Within r2SCAN+rVV10 with HSE06 band edges, Pt(111) on top of polar orthorhombic hafnia-type HfO₂(210) is found to have an electron barrier height of 3.47 eV. Measurements on Pt on HfO2 find a Schottky barrier for electrons of 3.3 eV (film, from band gap minus valence band offset, XPS). tetragonal GeO₂(100) on top of LiZnN(110) was studied in r2SCAN+rVV10 with HSE06 band edges, where its valence band discontinuity ΔEv (positive if higher in the film) equals -3.15 eV and its conduction band discontinuity ΔEc (positive if higher in the film) equals -1.30 eV. the HfO₂–Sr₃Ir interface was studied in DFT-r2SCAN (remark: a learned potential made the glass), where its work function of the separated electrode equals 2.58 eV. Within r2SCAN+rVV10, Pm-3m ScAl3(110) on Fd-3m Lu2Sn2O7(110) is found to have a closest atomic contact across the interface of 1.79 angstrom and an interface dipole of -0.204 eV. Within r2SCAN+rVV10 with HSE06 band edges, Pm-3m LaAlO3(110) on Fm-3m LiI(110) is found to have a valence band discontinuity ΔEv (positive if higher in the film) of -1.68 eV and a conduction band discontinuity ΔEc (positive if higher in the film) of -1.78 eV. Within r2SCAN+rVV10 with HSE06 band edges, Pm-3m NbO(100) on Imma Zn2SnO4(001) [spinel (100)] (remark: this method failed a lab check: a barrier's change between two metals on one substrate) is found to have an electron barrier height of -0.575 eV and a hole barrier height of 3.39 eV. Within r2SCAN+rVV10, Cmcm Ca3VN3(010) on R-3m B(10-11) is found to have a closest atomic contact across the interface of 1.54 angstrom and an interface dipole of -3.30 eV. Fm-3m CaO(100) on R-3m BaGeF6(11-20) was studied in r2SCAN+rVV10 with HSE06 band edges, where its valence band discontinuity ΔEv (positive if higher in the film) equals 4.52 eV and its conduction band discontinuity ΔEc (positive if higher in the film) equals 1.28 eV. Within r2SCAN+rVV10, I4mm Pb2ZrTiO6(110) [perovskite (100)] on Pm-3m BaSnO3(100) is found to have a work of separation of 2.67 J/m2, a closest atomic contact across the interface of 1.97 angstrom and an interface dipole of 1.82 eV. Within r2SCAN+rVV10 with HSE06 band edges, Ag(111) on top of Li-terminated LiAlO₂(101) is found to have an electron barrier height of 3.21 eV. Al3Nb on amorphous HfO2 was studied in DFT-r2SCAN (remark: a learned potential made the glass; this method failed a lab check: effective work function on HfO₂), where its Φm,eff equals 3.52 eV. a VN(100) contact on Si(100) was studied in r2SCAN+rVV10 with HSE06 band edges (remark: this method failed a lab check: a barrier's change between two metals on one substrate), where its electron barrier height equals 0.725 eV and its hole barrier height equals 0.390 eV. the K₀.₅Ag₀.₅SbO₃–CaSnO₃ heterointerface, pseudomorphic on SrTiO₃(001) was studied in a dielectric-dependent hybrid + spin-orbit coupling, where its valence band discontinuity ΔEv (positive if higher in the first layer) equals 1.21 eV, its calculated bandgap of the first layer equals 1.16 eV and its calculated bandgap of the second layer equals 5.19 eV. the 2D heterostructure LaOCl/MoTe₂ was studied in r2SCAN+rVV10 with HSE06 band edges (remark: this method failed a lab check: barrier for holes), where its valence band discontinuity ΔEv (positive if higher in the bottom layer) equals 3.01 eV. Within r2SCAN+rVV10, Mg(0001) on N-ended Ta2N(0001) (ε-Fe2N structure) is found to have a work of separation of 2.36 J/m2, an adhesion work (no more than twice the surface energy of the metal) of 1.33 J/m2, a contact angle θ of 0 deg and an interfacial spacing d of 1.26 angstrom. ordered CdTe₀.₂₅S₀.₇₅ (P4̄3m) was studied in DFT-r2SCAN, where its calculated energy gap equals 1.1 eV.